the third intermediate in the aqueous cleavage of the Si-N bond of SiF3-NHSiH3 (a cluster model of silicon nitride) by HF, 1 further explicit water, etchant at 1 mol/L, associative path; at this point: adduct | B3LYP-D4/C-PCM | Si–N distance to the leaving group 1.951 Å | Si–O bond distance (new bond) 1.953 Å | angle between the newly formed bond and the leaving-group bond 85 °